Ni4CoBa2Ge4 in C2/m by DFT-r2SCAN → field gradient Vzz (Ba) -7.39 ×10²¹ V/m², field gradient's asymmetry (Ba) 0.32, quadrupole coupling size (Ba) 42.2 MHz, highest NQR line (Ba) 21.5 MHz, field gradient Vzz (Co) 9.53 ×10²¹ V/m², field gradient's asymmetry (Co) 0.09
BiIn7 in Fm-3m by DFT-r2SCAN → volume 27.4 Å³ per atom
Cu2EuCa2O4Cl2 in I4/mmm by r²SCAN+U → states at the Fermi level 0.54 per eV per atom
HfEuS3 in Pnma by r²SCAN shifted to the HSE06 gap → refractive index at 589 nm (along a) 2.27, refractive index at 589 nm (along b) 2.32, refractive index at 589 nm (along c) 2.54